At the rev-vdW-DF2//r2SCAN+rVV10 level, GaEt3 adsorbed on amorphous SiO2 with 4.1 OH per nm² (coverage 0.69 per nm², intact) (remark: the same calculation in r2SCAN+rVV10 missed its lab check; one small patch, and a learned potential made the glass; the surface is metastable, as it has a lower form) shows an adsorption energy (negative if bound) of -0.79 eV.